tetragonal Ag4Ni4Bi [I4/mmm] by PBEsol → net spin moment 0.02 Bohr magnetons per atom
triclinic Li2HPS4 [P1] by GAM → directional harmonic mean hole mass ⟨1/mh*⟩⁻¹ 1.641 mₑ